We ran r2SCAN+rVV10 on MoSn2S2Se4 [P3m1, No. 156] and found that its density of states within about 0.2 eV of the Fermi level is 0.183 states/eV per atom.
When YRu2Zn3 [P6/mmm] is calculated with r2SCAN, the density of states within about 0.2 eV of the Fermi level is 0.693 states/eV per atom.
When HfCo2Sn [Fm-3m, No. 225] (in the TiCo2Sn lattice) is calculated with PBEsol (remark: doubtful), the density of states within about 0.2 eV of the Fermi level is 0.677 states/eV per atom.
When Ti2WFe3 [P4/mmm, No. 123] is calculated with r2SCAN (remark: doubtful), the density of states within about 0.2 eV of the Fermi level is 0.730 states/eV per atom, the spin polarisation near the Fermi level is 13.08 % and the largest spin moment on one atom is 1.978 μB.
When Sc2CoGaGe [C2/m, No. 12] (uniaxial strain ∥ [100]: -3%) is calculated with vdW-DF-cx, the density of states within about 0.2 eV of the Fermi level is 0.657 states/eV per atom.
When TiIrGe [P-6m2, No. 187] is calculated with r2SCAN, the density of states within about 0.2 eV of the Fermi level is 0.655 states/eV per atom, the mean Fermi velocity is 4.306 10⁵ m/s, the shear modulus (Hill average) is 81.44 GPa, the Young's modulus (Hill average) is 216.3 GPa, the elastic constant C11 is 381.5 GPa and the elastic constant C12 is 236.6 GPa.
When rhombohedral P is calculated with r2SCAN+D3(BJ), the density of states within about 0.2 eV of the Fermi level is 0.150 states/eV per atom and the mean Fermi velocity is 6.320 10⁵ m/s.
When In2Al2PAs3 [Cmmm] (at 8 GPa) is calculated with PBEsol, the density of states within about 0.2 eV of the Fermi level is 0.430 states/eV per atom.
When SrPd2Sn2 [P4/nmm, No. 129] is calculated with SCAN+rVV10, the density of states within about 0.2 eV of the Fermi level is 0.453 states/eV per atom.
When cubic BaFeO3 [Pm-3m, No. 221] (uniaxial strain ∥ [001]: +2.4%) is calculated with r2SCAN, the density of states within about 0.2 eV of the Fermi level is 0.132 states/eV per atom, the spin polarisation near the Fermi level is 72.26 %, the largest spin moment on one atom is 3.460 μB, the energy relative to the unstrained cell is 3.099 meV/atom and the uniaxial stress, positive in tension is 3.735 GPa.
We ran LDA on Nb3ZnIn2 [P4/mmm, No. 123] (P = 12 GPa) (remark: doubtful) and found that its density of states within about 0.2 eV of the Fermi level is 0.408 states/eV per atom.
We ran r2SCAN on MgCoCuZn [Pmmm, No. 47] (in the MgRhCuZn lattice) and found that its density of states within about 0.2 eV of the Fermi level is 0.274 states/eV per atom, its mean Fermi velocity is 7.393 10⁵ m/s, its spin polarisation near the Fermi level is 8.91 % and its largest spin moment on one atom is 1.770 μB.
When La2P [I4/mmm, No. 139] (-0.75% (001) biaxial strain) is calculated with r2SCAN, the density of states within about 0.2 eV of the Fermi level is 1.175 states/eV per atom, the energy relative to the unstrained cell is 1.276 meV/atom and the mean in-plane stress, positive in tension is -0.939 GPa.
We ran PBEsol on double perovskite Ba2CdReO6 and found that its density of states within about 0.2 eV of the Fermi level is 0.501 states/eV per atom, its spin polarisation near the Fermi level is 78.08 %, its shear modulus (Hill average) is 53.66 GPa, its Young's modulus (Hill average) is 142.1 GPa, its elastic constant C11 is 217.5 GPa and its elastic constant C12 is 92.95 GPa.
We ran r2SCAN on Ge3Si3C4 [Imm2] (+2.25% shear strain between [010] and [100]) and found that its density of states within about 0.2 eV of the Fermi level is 0.115 states/eV per atom, its energy relative to the unstrained cell is 1.702 meV/atom and its shear stress is 1.901 GPa.
We ran r2SCAN on Ba2IrAu [R3m] (+2.4% biaxial strain in the (0001) plane, other dimensions held) (remark: doubtful: the average over energy may be far from the value at the Fermi level itself, and can even change the other way) and found that its density of states within about 0.2 eV of the Fermi level is 0.671 states/eV per atom.
We ran mBEEF on Ir3AgCu2 [P3m1, No. 156] and found that its density of states within about 0.2 eV of the Fermi level is 0.814 states/eV per atom.
We ran WC on Rh4NiCu [P3m1, No. 156] and found that its density of states within about 0.2 eV of the Fermi level is 1.495 states/eV per atom, its spin polarisation near the Fermi level is -8.05 % and its largest spin moment on one atom is 0.763 μB.
When AuSnBi [R-3m, No. 166] is calculated with BEEF-vdW, the density of states within about 0.2 eV of the Fermi level is 0.403 states/eV per atom and the energy relative to the I4mm structure is 21.87 meV/atom.
We ran r2SCAN on Cr2Hf2C3 [R3m, No. 160] (+2% (10-10) biaxial strain) (remark: doubtful: the average over energy may be far from the value at the Fermi level itself, and can even change the other way) and found that its density of states within about 0.2 eV of the Fermi level is 0.259 states/eV per atom.
We ran BLYP on Cr8Ni [I4/mmm] and found that its density of states within about 0.2 eV of the Fermi level is 1.257 states/eV per atom.
When MgLaAgPb2 [I-4m2, No. 119] is calculated with PBEsol, the density of states within about 0.2 eV of the Fermi level is 0.588 states/eV per atom.
We ran HSE06 on ZrCrIr6 [P4/mmm, No. 123] (in the VCrIr6 lattice) and found that its density of states within about 0.2 eV of the Fermi level is 0.504 states/eV per atom, its spin polarisation near the Fermi level is 13.39 % and its largest spin moment on one atom is 2.607 μB.
When TiZr7 [Immm] is calculated with r2SCAN, the density of states within about 0.2 eV of the Fermi level is 1.036 states/eV per atom.
We ran PBEsol on Nb2Co2In [P4/mbm, No. 127] and found that its density of states within about 0.2 eV of the Fermi level is 0.727 states/eV per atom.
When U2Hf [P6/mmm] is calculated with WC, the density of states within about 0.2 eV of the Fermi level is 1.886 states/eV per atom and the mean Fermi velocity is 2.023 10⁵ m/s.
We ran r2SCAN+rVV10 on Nb2Ru5Ir [Pmmm] and found that its density of states within about 0.2 eV of the Fermi level is 1.012 states/eV per atom.
When CsCuCoS2 [I-4m2] is calculated with PBEsol, the density of states within about 0.2 eV of the Fermi level is 0.813 states/eV per atom, the spin polarisation near the Fermi level is -50.92 % and the largest spin moment on one atom is 1.831 μB.
We ran LDA on Mg2Au3Ag4 [C2/m, No. 12] (P = 5 GPa) and found that its density of states within about 0.2 eV of the Fermi level is 0.234 states/eV per atom.
When Pd2Se [P63/mmc, No. 194] is calculated with M11-L, the density of states within about 0.2 eV of the Fermi level is 0.563 states/eV per atom.
When BaSr4Ca [Amm2, No. 38] is calculated with PBEsol, the density of states within about 0.2 eV of the Fermi level is 1.364 states/eV per atom.
When Cr4CoNiB4 [Pmmm, No. 47] is calculated with OFR2, the density of states within about 0.2 eV of the Fermi level is 0.674 states/eV per atom.